DFT results

Ni5GaSe8 (space group I-4m2) by r2SCAN+rVV10 => electronic density of states near the Fermi level (within about 0.4 eV) 0.609 states/eV per atom
AuAg5CuPd (space group Fmm2) by r2SCAN (remark: doubtful) => electronic density of states near the Fermi level (within about 0.4 eV) 0.301 states/eV per atom
MgLaNi2P2 (space group P-3m1), Zn substituting for Mg, 1 in 4 by LDA => electronic density of states near the Fermi level (within about 0.4 eV) 0.466 states/eV per atom
AlPt4Sc2Ge (space group Amm2), neutral Al on the Pt site (AlPt) (next to 2 Al, 1 Ge, 4 Pt and 4 Sc), periodic cell with 24 atoms by TM => electronic density of states near the Fermi level (within about 0.4 eV) 0.342 states/eV per atom
AlGa4Fe (space group I4/mcm), In substitutional on Al (InAl), 1 of 4 replaced by HSE06 => electronic density of states near the Fermi level (within about 0.4 eV) 0.308 states/eV per atom
AlAu2Y3 (space group P4/mmm) by HSE06 => electronic density of states near the Fermi level (within about 0.4 eV) 0.437 states/eV per atom
Pt2RhFe5 (space group I4/mmm), Ni substitutional on Rh (NiRh), 1 of 4 replaced by BEEF-vdW => electronic density of states near the Fermi level (within about 0.4 eV) 1.040 states/eV per atom, spin polarization around the Fermi energy -32.58 %, net spin magnetic moment per cell 59.22 μ_B, largest local magnetic moment (spin contribution) 2.756 μ_B
Ti7HfC2N2 (space group Pmm2), F substitutional on N (FN) (next to 2 Hf and 4 Ti), 1 of 6 replaced by PBEsol => electronic density of states near the Fermi level (within about 0.4 eV) 0.578 states/eV per atom
In6Zr5Hf (space group Immm), Sc substitutional on Zr (ScZr) (site 3 of 3), 1 of 15 replaced by r2SCAN => electronic density of states near the Fermi level (within about 0.4 eV) 0.620 states/eV per atom
TiHfN2 (space group R-3m), Se substitutional on N (SeN), 1 of 14 replaced by OFR2 => electronic density of states near the Fermi level (within about 0.4 eV) 0.417 states/eV per atom
PdSeS (space group P3m1), Cl substitutional on S (ClS), 1 of 9 replaced by TASK => electronic density of states near the Fermi level (within about 0.4 eV) 0.355 states/eV per atom
Mo3Zr3N4 (space group R32), neutral N self-interstitial (N(i)), periodic cell with 40 atoms by r2SCAN => electronic density of states near the Fermi level (within about 0.4 eV) 0.454 states/eV per atom
Ta5Nb3C2N2 (space group P3m1), Hf substituting for Nb (site 1 of 3), 1 in 12 by optB88-vdW => electronic density of states near the Fermi level (within about 0.4 eV) 0.375 states/eV per atom
CuNiCo4 (space group P-6), Pd substitutional on Cu (PdCu), 1 of 6 replaced by r2SCAN => electronic density of states near the Fermi level (within about 0.4 eV) 0.809 states/eV per atom, spin polarization around the Fermi energy -65.06 %, largest local magnetic moment (spin contribution) 1.921 μ_B
Ti2Nb2C3 (space group P-1), neutral Nb-on-Ti antisite, 28-atom cell by PBEsol => electronic density of states near the Fermi level (within about 0.4 eV) 0.384 states/eV per atom
CoIr (space group R3m), Fe substitutional on Co (FeCo) (site 4 of 4), Fe doping level: 25% by r2SCAN (remark: not the ground state) => electronic density of states near the Fermi level (within about 0.4 eV) 1.037 states/eV per atom, spin polarization around the Fermi energy -28.11 %, net spin magnetic moment per cell 9.44 μ_B, largest local magnetic moment (spin contribution) 2.940 μ_B
EuLaI4 (space group C2/c), Ti substituting for Eu, 1 in 4 by r2SCAN (remark: doubtful) => electronic density of states near the Fermi level (within about 0.4 eV) 0.220 states/eV per atom
BaMnP (space group P4/nmm), S substituting for P, 1 in 8 by r2SCAN => electronic density of states near the Fermi level (within about 0.4 eV) 0.571 states/eV per atom, spin polarization around the Fermi energy -25.44 %, net spin magnetic moment per cell 13.57 μ_B, largest local magnetic moment (spin contribution) 2.000 μ_B
AlTa2Ti2C3 (space group P3m1), O substitutional on C (OC) (site 4 of 6), O doping level: 4.17% by TASK => electronic density of states near the Fermi level (within about 0.4 eV) 0.274 states/eV per atom
BiMoTi2 (space group P4/mmm), Ta substitutional on Ti (TaTi), 1 of 16 replaced by r2SCAN => electronic density of states near the Fermi level (within about 0.4 eV) 0.662 states/eV per atom
platinum ditelluride (space group P-3m1) by AM05 => electronic density of states near the Fermi level (within about 0.4 eV) 0.389 states/eV per atom
α-Al8Cr5, Si substitutional on Al (SiAl) (next to 9 Al and 3 Cr), 1 of 16 replaced by v2-sregTM (remark: doubtful) => electronic density of states near the Fermi level (within about 0.4 eV) 0.714 states/eV per atom, spin polarization around the Fermi energy -8.08 %, net spin magnetic moment per cell 10.35 μ_B, largest local magnetic moment (spin contribution) 2.366 μ_B
MgCo6Zn6 (space group Immm), neutral Co-on-Zn antisite (site 2 of 3), 26-atom cell by PBEsol => electronic density of states near the Fermi level (within about 0.4 eV) 0.917 states/eV per atom, spin polarization around the Fermi energy -56.06 %, net spin magnetic moment per cell 16.92 μ_B, largest local magnetic moment (spin contribution) 1.498 μ_B
PdCsTe (space group C2/m) by r2SCAN+SOC => electronic density of states near the Fermi level (within about 0.4 eV) 0.404 states/eV per atom
Zr6InAl (space group P4/mmm), Zn substituting for In, 1 in 4 by r2SCAN => electronic density of states near the Fermi level (within about 0.4 eV) 0.836 states/eV per atom
Hf2Se3Te (space group C2/m), neutral O interstitial, 24-atom cell by LDA => electronic density of states near the Fermi level (within about 0.4 eV) 0.131 states/eV per atom
MoTiW2S8 (space group P3m1), Sb substitutional on Mo (SbMo), 1 of 4 replaced by BEEF-vdW => electronic density of states near the Fermi level (within about 0.4 eV) 0.222 states/eV per atom
Rh3Mn2Mg (space group P4/mmm), neutral Rh vacancy defect (VRh) (14-fold site), periodic cell with 24 atoms by r2SCAN => electronic density of states near the Fermi level (within about 0.4 eV) 0.761 states/eV per atom, spin polarization around the Fermi energy 45.66 %, net spin magnetic moment per cell 34.54 μ_B, largest local magnetic moment (spin contribution) 3.948 μ_B
SnPt2LaP (space group Cmme) by PBEsol (remark: doubtful: the average over energy may be far from the value at the Fermi level itself, and can even change the other way) => electronic density of states near the Fermi level (within about 0.4 eV) 0.479 states/eV per atom
GaV2C MAX phase, Ir substitutional on Ga (Ir(Ga)), Ir doping level: 25% by HSE06 => electronic density of states near the Fermi level (within about 0.4 eV) 0.380 states/eV per atom
Ru2LaSiAs (space group I4mm) by optB88-vdW => electronic density of states near the Fermi level (within about 0.4 eV) 0.443 states/eV per atom
Y3IrPdAgIn3 (space group P3), neutral Ir interstitial, 27-atom cell by HISS => electronic density of states near the Fermi level (within about 0.4 eV) 0.398 states/eV per atom